Calculated properties

formula & symmetry & case & theory & remark & result \\
\hline
Zr2As & I4/mmm & - & SevenNet-l3i5 (machine-learned potential) & - & lowest optical phonon at the zone centre (negative if imaginary) 99.57 cm⁻¹ \\
ordered Zn$_{0.25}$Cd$_{0.75}$S & P6$_3$mc, No. 186 & - & PET-OMat-S (machine-learned potential) & - & volume 24.6 Å³ per atom \\
Al$_2$SeSBr$_2$ & P$\bar{1}$, No. 2 & - & optB88-vdW & - & volume 27.5 Å³ per atom \\
NbCo$_2$Cu & Fm$\bar{3}$m, No. 225 & +1.5% biaxial strain in the (001) plane, other dimensions held & LDA & - & density of states within about 0.2 eV of the Fermi level 0.377 states/eV per atom; mean Fermi velocity 3.522 10⁵ m/s; energy relative to the unstrained cell 6.641 meV/atom; mean in-plane stress, positive in tension 7.192 GPa \\
ordered Cd$_{0.6}$Mg$_{0.4}$S$_{0.8}$Te$_{0.2}$ & R3m, No. 160 & - & HSE06 & doubtful: it includes the strain energy of another functional's geometry & formation energy -0.95 eV per atom \\
Ba2AgAs & R-3m & - & PET-OMat-S+D3(BJ) (machine-learned potential) & - & lowest optical phonon at the zone centre (negative if imaginary) 58.32 cm⁻¹; mean lattice thermal conductivity at 300 K 1.102 W/(m K); lattice thermal conductivity across the c axis at 300 K 1.168 W/(m K); lattice thermal conductivity along the c axis at 300 K 0.970 W/(m K); mean lattice thermal conductivity at 300 K with a single isotope of each element 1.104 W/(m K) \\
Hf$_2$PbAs$_3$ & P$\bar{4}$m2, No. 115 & - & MACE-MPA-0 (machine-learned potential) & - & volume 20.8 Å³ per atom \\
potassium cyanamide (K$_2$CN$_2$) & C2/m, No. 12 & - & PBEsol & - & volume 17.7 Å³ per atom \\
V$_2$Cu$_3$Ir$_3$ & P$\bar{6}$m2, No. 187 & - & LDA & - & theoretical band gap 0.00 eV \\
Ba$_3$Lu$_4$O$_9$ & R3, No. 146 & +2.4% biaxial strain in the (10-10) plane, other dimensions held & r2SCAN & doubtful: two programs disagree under PBEsol & energy relative to the unstrained cell 15.48 meV/atom \\
GdMnCo$_4$ & F$\bar{4}$3m, No. 216 & - & SevenNet-0 (machine-learned potential) & not the ground state & formation energy -0.05 eV per atom \\
CrGa$_2$S$_4$ & P$\bar{3}$m1, No. 164 & +0.75% biaxial strain in the (0001) plane & r2SCAN & - & magnetic moment 0.55 μB per atom \\
Sn3Te5Se & R3 & - & rVV10 & - & density of states within about 0.2 eV of the Fermi level 0.579 states/eV per atom; shear modulus (Hill average) 8.69 GPa; Young's modulus (Hill average) 24.43 GPa; elastic constant C11 59.38 GPa; elastic constant C12 30.91 GPa; elastic constant C13 37.55 GPa \\
GaAl2BN4 & I-42m & at 6 GPa & AM05 & - & theoretical smallest direct gap 3.044 eV \\
Ca2CrMoO8 & I-4m2 & - & r2SCAN & - & shear modulus (Hill average) 30.47 GPa; Young's modulus (Hill average) 81.20 GPa; highest zone-centre vibration of the computed cell 945.5 cm⁻¹; energy of mixing from CaCrO4 and CaMoO4 in the I41/amd structure -0.407 meV/atom; Poisson's ratio (Hill average) 0.333; longitudinal speed of sound in a polycrystal 5.955 km/s \\
Sc2HfSnC & P4/mmm & - & PBEsol & without LO-TO splitting & highest zone-center phonon 561 cm⁻¹ \\